Calculated properties

| compound | symmetry | functional | net moment [μB/atom] |
|---|---|---|---|
| intermetallic MnPd12Cu3 | P4/mmm | r2SCAN | 0.00 |